Calculated properties

Calculations on the reaction C4H10O3P* + H2 → BuPO3H2 + H* at a full inhibitor layer of butylphosphonic acid (bound by BuPO3H2 + OH* → PC4H10O3* + H2O; 0.7 per nm²) on methylated a-SiO2 slab modeling SiOCH, bearing 2.8 Si-CH3 groups and 1.4 OH groups per nm² (surface cell area 1.45 nm², p = 10 Pa) with transition-state theory on ωB97M-V//r2SCAN+rVV10 (remark: r2SCAN+rVV10 missed its lab check on layers' densities and losses; one patch of a glass that a learned potential made; the slab may have a lower form) yield a Arrhenius activation energy of the reaction from the adsorbed state (250 °C) of 1.89 eV, a log10 of the rate constant of the reaction from the adsorbed state in s⁻¹ (250 °C) of -7.8, a log10 of the reverse rate constant in s⁻¹ (250 °C) of 5.1, a Arrhenius activation energy of desorption of the gaseous product (250 °C) of 0.58 eV, a log10 of the rate constant of desorption of the gaseous product in s⁻¹ (250 °C) of 12.5 and a log10 of the reaction probability per collision (250 °C) of -20.9.